crystal & space group & case & experiment & functional & calculated band-gap energy [eV] \\
\hline
NiCo₂W & P4/mmm, No. 123 & +2.4% uniaxial strain along [001], other dimensions held & - & r2SCAN meta-GGA & 0.00 \\
ordered PbSe₀.₈Te₀.₂ & P-3m1, No. 164 & - & - & r2SCAN meta-GGA & 1.07 \\
FePd8 & I4/mmm & spins ferromagnetic & - & MS1 & 0.00 \\
fcc Au & - & +1.5% biaxial strain in the (111) plane, other dimensions held & unstrained Au (Fm-3m): band gap = 0 eV (a metal, no gap) & HSEsol & 0.00 \\
InAgIrMg & P-43m, No. 215 & - & - & r2SCAN meta-GGA & 0.00 \\
ordered Tl₂S₀.₅Se₀.₅ & C2/m, No. 12 & - & - & HSE06 hybrid DFT & 0.00 \\
Sc2In3Ga2N7 & I4mm & at 4 GPa & - & r2SCAN meta-GGA & 0.41 \\
CdPb₅Se₃Te₃ & P3m1, No. 156 & - & - & HSE06 hybrid DFT & 0.99 \\